First-principles data

[ωB97X-D3(BJ)] gas-phase protonolysis TS for ReF6 + CH3CH(CH3)OH → Re(CH3CH(CH3)O)F5 + HF, doublet pathway: H-F distance (forming bond) = 1.07 Å, H-F Mayer bond order (forming bond) = 0.60